We ran PET-OMat-S (machine-learned potential) on Hg2Pd2Y3Li [R-3m] and found that its average volume per atom is 24.6 Å³/atom.
We ran PBE+D3(BJ) on GaIn3Te4 [P3m1] and found that its average volume per atom is 33.4 Å³/atom.